compound & space group & functional & V/N [Å^3/atom] \\
\hline
Li3Cd2SbO6 & C2/m & DFT-r2SCAN & 11.2 \\